formula, symmetry, functional, lowest zone-center optical phonon frequency (negative if imaginary) [cm^-1]
Sb3N5, "Cmcm, no. 63", revPBE, 68.26